underdense amorphous InGaZnO₄ of density 4.75 g/cm³, Ga atom (neighbours O at 1.85, 1.88 and 1.90 Å; H at 1.53 Å; nearest metal Ga at 2.97 Å; 1.53 Å from the defect) at interstitial H (charge -1; as H on metal; nearest metals Ga at 1.5 Å, In at 3.0 Å, Ga at 3.2 Å, Ga at 3.4 Å and Ga at 3.5 Å) by HSE06 ΔSCF on r2SCAN geometries (remark: not checked against measurements; a learned potential made the glass; usually not the lowest form at this charge; without the cell's charged background, about 0.2 eV higher per unit of positive charge) => core-level Ga 2p binding-energy shift (relative to its element's mean in the defect-free film) -0.41 eV